DFT (r2SCAN) gives a slab model of the (112̄0) surface of Ti₂InN (~9 Å thick, indexed on the ordered crystal's axes, outermost In replaced by Tl) a WF of 3.65 eV.

DFT (r2SCAN) gives the orthorhombic MgNi₂As(010) surface [No. 63] (14.4 Å slab) a surface energy of 1.24 J/m2.

MACE-MPA-0 (machine-learned potential) gives a neutral Ti-on-Ni antisite defect in monoclinic TiNiSi₄ [No. 12] (36-atom simulation cell, with respect to the elemental phases) a defect formation energy of 1.71 eV.

HISS predicts that the (100) surface of BiSb3Te6 [Imm2] (6.5 Å film) (remark: doubtful: it includes the strain energy of another functional's geometry) has a surface energy of 0.16 J/m2.